Computed values

With DFT-r2SCAN, we obtain for mercury on the gallium site (site 2 of 2) in MgZrGa6 (P4/mmm) (1 out of 24) a density of states within about 0.4 eV of the Fermi level of 0.343 states/eV per atom.
Calculations on a 2D sheet of SnAu2F8 (P-1) (thickness of 2 layers) with HSE06+D3(BJ) yield an ionization energy of 10.18 eV.
With OFR2, we obtain for zinc on the gold site (site 1 of 3) in Y4Au3Al (Pmm2) (1 out of 12) a density of states within about 0.4 eV of the Fermi level of 0.841 states/eV per atom.
Calculations on the (010) surface of Zn4SSe3 (Cm) (5.9 Å film) with DFT-PBEsol yield an ionization energy of 5.74 eV.
Calculations on mercury on the zinc site in Ca5ZnO6 (C2/m) (1 out of 4) with r²SCAN+D3(BJ) yield a substitution energy of 1.92 eV.
With r²SCAN-L, we obtain for scandium on the tantalum site in Ti2Ta2C3 (P-1) (1 out of 8) (remark: doubtful: it includes the strain energy of another functional's geometry) a substitution energy of -0.17 eV.
Calculations on V3Rh7 (C2/m) with SevenNet-l3i5 (machine-learned potential) (remark: doubtful: it relaxed to a cell whose proportions differ from the given one's by over 8%) yield a shear modulus (Hill average) of 61.86 GPa, a Young's modulus (Hill average) of 170.0 GPa, a Poisson's ratio (Hill average) of 0.374, a longitudinal speed of sound in a polycrystal of 5.447 km/s, a transverse speed of sound in a polycrystal of 2.443 km/s and an elastic Debye temperature of 340.5 K.
With DFT-HSE06, we obtain for PuTa2Rh9 (P-3m1) (remark: doubtful: it includes the strain energy of another functional's geometry) an energy of mixing from PuRh3 and TaRh3 in the Pm-3m structure of -246.4 meV/atom.
With r²SCAN+D3(BJ), we obtain for a 2D sheet of SnSb3Te6 (Cm) (1 layer thick) a work function of 4.87 eV.
With DFT-r2SCAN, we obtain for the Ta5Pt(100) surface (C2/m) (19.3-Å-thick slab) a calculated band gap of 0.00 eV.
With DFT-PBEsol, we obtain for Cd substituting for Bi in Cu4Sn3Bi (Pmm2) (1 in 4) a substitution energy of -0.05 eV.
With PET-OMat-S (machine-learned potential), we obtain for a neutral hafnium interstitial in MgHfPt2Bi2 (Fdd2) (24-atom supercell, elemental reference states) a defect formation energy of 2.14 eV.